Simulation summary

Crystal & Space group & Functional & Result & experimental value \\
\hline
SnTaS2 & P63/mmc & PBEsol with spin–orbit coupling & plasma energy 4.4 eV; root mean square Fermi speed 0.67 ×10⁶ m/s; coupling weighted logarithmic mean phonon energy 12 meV; coupling weighted root mean square phonon energy 18 meV; lambda times mean square phonon energy 170 meV²; phonon energy below which half of lambda lies 12 meV & - \\
Ta$_2$V$_3$Si & No. 194 & DFT-r2SCAN & plasma energy 3.4 eV; root mean square Fermi speed 0.28 ×10⁶ m/s; states of both spins at Fermi level 0.86 per eV per atom; electron phonon coupling lambda 0.85; transport electron phonon coupling 0.81; phonon energy below which half of the transport coupling lies 22 meV & - \\
WAl12 & Im-3 & DFT-r2SCAN & plasma energy 3.7 eV; root mean square Fermi speed 0.59 ×10⁶ m/s; coupling weighted logarithmic mean phonon energy 25 meV; coupling weighted root mean square phonon energy 30 meV; lambda times mean square phonon energy 260 meV²; phonon energy below which half of lambda lies 28 meV & - \\
Pd$_2$CuZn$_3$ & No. 123 & DFT-r2SCAN & plasma energy 7.2 eV; root mean square Fermi speed 1.04 ×10⁶ m/s; states of both spins at Fermi level 0.24 per eV per atom; electron phonon coupling lambda 0.25; transport electron phonon coupling 0.26; phonon energy below which half of the transport coupling lies 12 meV & - \\
Ni2Si & Pmmn & DFT-r2SCAN & plasma energy 4.3 eV; root mean square Fermi speed 0.46 ×10⁶ m/s; coupling weighted logarithmic mean phonon energy 21 meV; coupling weighted root mean square phonon energy 26 meV; lambda times mean square phonon energy 130 meV²; phonon energy below which half of lambda lies 21 meV & Ni2Si (Pnma): plasma energy 2.4 eV (optical) \\
L12 NbRh$_3$ & - & DFT-r2SCAN & plasma energy 5.8 eV; root mean square Fermi speed 0.61 ×10⁶ m/s; states of both spins at Fermi level 0.50 per eV per atom; electron phonon coupling lambda 0.26; transport electron phonon coupling 0.25; phonon energy below which half of the transport coupling lies 21 meV & - \\
HfAg & No. 129 & DFT-r2SCAN & plasma energy 4.4 eV; root mean square Fermi speed 0.52 ×10⁶ m/s; states of both spins at Fermi level 0.53 per eV per atom; electron phonon coupling lambda 0.27; transport electron phonon coupling 0.29; phonon energy below which half of the transport coupling lies 12 meV & - \\
Pd5HgAs & P4/mmm & DFT-r2SCAN & plasma energy (a) 5.0 eV; plasma energy (c) 5.1 eV & - \\
Sc$_5$Ge$_3$ & No. 193 & DFT-r2SCAN & plasma energy (a) 1.7 eV; plasma energy (c) 1.7 eV & - \\
EuZn & Pm-3m & DFT-PBEsol & plasma energy (carriers by spin, each) 2.5 eV; states at Fermi level (carriers by spin, each) 0.45 per eV per atom; electron phonon coupling lambda (carriers by spin, each) 0.23; transport electron phonon coupling (carriers by spin, each) 0.26 & - \\
Sc$_4$InS$_2$ & No. 63 & DFT-r2SCAN & plasma energy (a) 3.4 eV; plasma energy (b) 2.7 eV; plasma energy (c) 1.8 eV & - \\
indium triphosphide & No. 166 & DFT-r2SCAN & plasma energy (a) 1.7 eV; plasma energy (c) 1.7 eV & - \\
Zr$_3$GaN & No. 63 & DFT-r2SCAN & plasma energy (a) 5.4 eV; plasma energy (b) 2.2 eV; plasma energy (c) 3.2 eV & - \\
YbAg$_2$Si$_2$ & No. 139 & DFT-r2SCAN & plasma energy 4.6 eV; root mean square Fermi speed 0.61 ×10⁶ m/s; coupling weighted logarithmic mean phonon energy 17 meV; coupling weighted root mean square phonon energy 24 meV; lambda times mean square phonon energy 87 meV²; phonon energy below which half of lambda lies 14 meV & - \\
V$_3$GeC & No. 63 & DFT-r2SCAN & plasma energy 3.1 eV; root mean square Fermi speed 0.28 ×10⁶ m/s; states of both spins at Fermi level 0.54 per eV per atom; electron phonon coupling lambda 0.46; transport electron phonon coupling 0.47; phonon energy below which half of the transport coupling lies 27 meV & - \\
CuSi & No. 71 & DFT-r2SCAN & plasma energy 6.6 eV; root mean square Fermi speed 0.97 ×10⁶ m/s; coupling weighted logarithmic mean phonon energy 21 meV; coupling weighted root mean square phonon energy 28 meV; lambda times mean square phonon energy 240 meV²; phonon energy below which half of lambda lies 19 meV & - \\
Sr$_5$Rh$_{14}$B$_{10}$ & No. 69 & DFT-PBEsol & plasma energy 2.4 eV; root mean square Fermi speed 0.40 ×10⁶ m/s; states of both spins at Fermi level 0.19 per eV per atom; electron phonon coupling lambda 0.16; transport electron phonon coupling 0.14; phonon energy below which half of the transport coupling lies 22 meV & - \\
YPtP & No. 187 & PBEsol with spin–orbit coupling & plasma energy 4.3 eV; root mean square Fermi speed 0.57 ×10⁶ m/s; states of both spins at Fermi level 0.40 per eV per atom; electron phonon coupling lambda 0.47; transport electron phonon coupling 0.50; phonon energy below which half of the transport coupling lies 15 meV & - \\
Y2AgAu3Al4 & P-4m2 & PBEsol with spin–orbit coupling & plasma energy (a) 5.4 eV; plasma energy (c) 3.6 eV & - \\
LuCoC$_2$ & No. 38 & DFT-r2SCAN & plasma energy 2.6 eV; root mean square Fermi speed 0.26 ×10⁶ m/s; states of both spins at Fermi level 0.42 per eV per atom; electron phonon coupling lambda 0.32; transport electron phonon coupling 0.34; phonon energy below which half of the transport coupling lies 36 meV & - \\
AuCrTe$_4$ & No. 10 & DFT-PBEsol & plasma energy (carriers by spin, each) 1.2 eV; states at Fermi level (carriers by spin, each) 0.14 per eV per atom; electron phonon coupling lambda (carriers by spin, each) 0.26; transport electron phonon coupling (carriers by spin, each) 0.28 & - \\
Ru & P63/mmc & DFT-r2SCAN & plasma energy (a) 8.8 eV; plasma energy (c) 8.0 eV & - \\
CaAu & No. 63 & PBEsol with spin–orbit coupling & plasma energy 4.7 eV; root mean square Fermi speed 0.51 ×10⁶ m/s; states of both spins at Fermi level 0.78 per eV per atom; electron phonon coupling lambda 0.36; transport electron phonon coupling 0.35; phonon energy below which half of the transport coupling lies 7.9 meV & - \\
neodymium silver silicide NdAg₂Si₂ & I4/mmm & DFT-r2SCAN & plasma energy 4.4 eV; root mean square Fermi speed 0.82 ×10⁶ m/s; states of both spins at Fermi level 0.21 per eV per atom; electron phonon coupling lambda 0.22; transport electron phonon coupling 0.22; phonon energy below which half of the transport coupling lies 14 meV & - \\
CrB-type ThRu & - & DFT-r2SCAN & plasma energy 4.3 eV; root mean square Fermi speed 0.52 ×10⁶ m/s; states of both spins at Fermi level 0.57 per eV per atom; electron phonon coupling lambda 0.46; transport electron phonon coupling 0.45; phonon energy below which half of the transport coupling lies 11 meV & - \\
Ca$_4$In$_2$N & No. 141 & DFT-r2SCAN & plasma energy 2.6 eV; root mean square Fermi speed 0.45 ×10⁶ m/s; states of both spins at Fermi level 0.31 per eV per atom; electron phonon coupling lambda 0.23; transport electron phonon coupling 0.24; phonon energy below which half of the transport coupling lies 10 meV & - \\
Pt5PbSi & P4/mmm & DFT-r2SCAN & plasma energy 2.9 eV; root mean square Fermi speed 0.57 ×10⁶ m/s; coupling weighted logarithmic mean phonon energy 9.6 meV; coupling weighted root mean square phonon energy 14 meV; lambda times mean square phonon energy 33 meV²; phonon energy below which half of lambda lies 9.5 meV & - \\
Sr2Au3ZnGe4 & P-4m2 & DFT-r2SCAN & plasma energy 4.7 eV; root mean square Fermi speed 0.74 ×10⁶ m/s; states of both spins at Fermi level 0.33 per eV per atom; electron phonon coupling lambda 0.61; transport electron phonon coupling 0.58; phonon energy below which half of the transport coupling lies 8.2 meV & - \\
Nb$_2$Si & No. 140 & DFT-r2SCAN & plasma energy 3.3 eV; root mean square Fermi speed 0.34 ×10⁶ m/s; states of both spins at Fermi level 0.58 per eV per atom; electron phonon coupling lambda 0.40; transport electron phonon coupling 0.43; phonon energy below which half of the transport coupling lies 19 meV & - \\
Pd$_2$PtAg & No. 65 & DFT-r2SCAN & plasma energy 6.4 eV; root mean square Fermi speed 0.49 ×10⁶ m/s; coupling weighted logarithmic mean phonon energy 12 meV; coupling weighted root mean square phonon energy 14 meV; lambda times mean square phonon energy 55 meV²; phonon energy below which half of lambda lies 13 meV & - \\
Y6MgAl5 & Cmmm & DFT-r2SCAN & plasma energy (a) 2.7 eV; plasma energy (b) 3.0 eV; plasma energy (c) 3.2 eV & - \\
HfTi$_2$N$_3$ & No. 71 & PBEsol with spin–orbit coupling & plasma energy 7.1 eV; root mean square Fermi speed 0.72 ×10⁶ m/s; coupling weighted logarithmic mean phonon energy 30 meV; coupling weighted root mean square phonon energy 39 meV; lambda times mean square phonon energy 1000 meV²; phonon energy below which half of lambda lies 27 meV & - \\